Simulation summary

| formula | system | method | remark | quadrupole coupling C_Q of ¹¹⁵In [MHz] |
|---|---|---|---|---|
| glassy In2O3 | In atom (bonded to 6 O at 2.13 to 2.32 Å), pristine, quenched model 6 | HSE06 on r²SCAN geometries | such values missed their lab check, which had only other elements; a learned potential made the glass | 103 |